[r2SCAN+rVV10] freestanding Hf₀.₅Zr₀.₅O₂ membrane with (001) faces and 6 cation layers, derived from the monoclinic P21/c polymorph, alternating planes of hafnium and zirconium, uptake of 2 HF per 27 Å² cell on each face (remark: not checked against measurements; sensitive to the arrangement of H; the k-mesh can miss a band edge): ionisation energy on the higher-vacuum-level side = 8.06 eV, ionisation energy on the lower-vacuum-level side = 6.82 eV, electron affinity of the surface with the higher vacuum level = 3.64 eV, E_vac − E_CBM on the side where the vacuum level is lower = 2.39 eV, calculated band gap E_g (counting any surface states) = 4.4 eV
[r2SCAN+rVV10] isolated slab with 2 metal-atom layers built from bulk ferroelectric Pca21 HfO₂ in the (100) orientation, bare slab, in-plane cell relaxed, areas taken before relaxation, polar axis [001] (remark: not checked against measurements; the film left that phase as it relaxed, and what it became depends on the search; the k-mesh can miss a band edge): VBM depth below the mean vacuum level of the two faces = 8.76 eV, depth of the conduction band minimum below the vacuum level, averaged over both faces = 3.15 eV, calculated band gap E_g (counting any surface states) = 5.6 eV
[r2SCAN+rVV10] isolated slab with 8 metal-atom layers built from bulk ferroelectric Pca21 ZrO₂ in the (011) orientation, clean slab at +3% equibiaxial strain, polar axis along [001], surfaces named for the initial (as-cut) polarization direction (remark: not checked against measurements; the film left that phase as it relaxed, and what it became depends on the search; the k-mesh can miss a band edge): surface ionization energy at the positive end of the polarization = 6.31 eV, ionisation energy at the polarisation's negative face = 6.31 eV, E_vac − E_CBM at the positive polar face = 2.05 eV, electron affinity (EA) on the face with negative polarisation charge = 2.05 eV, calculated band gap E_g (counting any surface states) = 4.3 eV